Simulation summary

TASK gives Zn3HgMg2Te6 [P3m1] an electron effective mass of 0.16 m_e.

r2SCAN+D3(BJ)-ATM predicts that Al4BP5 [R3m] has an electron effective mass of 0.22 m_e.

r2SCAN gives CdKSbCl6 [P312] (remark: doubtful) an electron effective mass of 1.18 m_e.

MS1 gives SnIn2CdO6 [R3] an electron effective mass of 0.18 m_e.

TM gives NaBrF2 [P63/mmc] an electron effective mass of 0.76 m_e.

r2SCAN+D3(BJ) predicts that Bi4S4I3Cl [P3m1] has an electron effective mass of 0.82 m_e.

HSE06 gives Cu3KCs2As2 [R-3m] (remark: doubtful) an electron effective mass of 0.30 m_e.

r2SCAN+rVV10+SOC gives CsBa2F5 [I4/mmm] an electron effective mass of 0.50 m_e.

r2SCAN+D3(BJ) predicts that HfSn2GeAs4 [Cm] has an electron effective mass of 0.58 m_e.

r2SCAN+D3(BJ) gives La2B2O4SeS [Cm] (remark: doubtful) an electron effective mass of 3.78 m_e.

r2SCAN gives MgLiSeCl [R3m] an electron effective mass of 0.31 m_e.

r2SCAN gives Sc4Te5Se [C2] (remark: doubtful) an electron effective mass of 0.88 m_e.

LDA predicts that ZrCa6Se8 [Fm-3m] has an electron effective mass of 0.63 m_e.

AK13 gives TaFeSrBaO6 [F-43m] (remark: not the ground state; doubtful) an electron effective mass of 0.99 m_e.

mBEEF predicts that IrVSi [F-43m] has an electron effective mass of 0.39 m_e.

EV93 predicts that MgCaSe2 [R-3m] has an electron effective mass of 0.46 m_e.

r2SCAN gives InLaF4 [C2/c] an electron effective mass of 0.60 m_e.

PBEsol predicts that Mg2Zn5STe6 [R3m] has an electron effective mass of 0.13 m_e.

HSE12s gives AlCrF6 [R-3] an electron effective mass of 2.18 m_e.

PBEsol gives Zn3Be3Se5Te [P3m1] an electron effective mass of 0.15 m_e.

r2SCAN+D4 gives Al4PAsSb2 [Amm2] an electron effective mass of 0.23 m_e.

HLE17 predicts that Al3GaSbAs3 [R3m] has an electron effective mass of 0.10 m_e.

optB86b-vdW gives PbNaCl3 [Pm] an electron effective mass of 0.73 m_e.

r2SCAN predicts that GaHgRbF6 [P312] has an electron effective mass of 0.77 m_e.